DFT results

one adsorbed ruthenium atom at a step with a triangular microfacet (B type) on the (111) surface of copper by transition-state theory on r2SCAN+rVV10 (remark: this method missed its lab check on barriers; the adatom is metastable, as it's lower once it enters or rearranges the surface) => Γ_hop per path for step descent at 25 °C 0.049 s⁻¹, Γ_hop per path for step descent at 100 °C 26 s⁻¹, Γ_hop per path for step descent at 250 °C 34000 s⁻¹, Γ_hop per path for step descent at 400 °C 1.8e+06 s⁻¹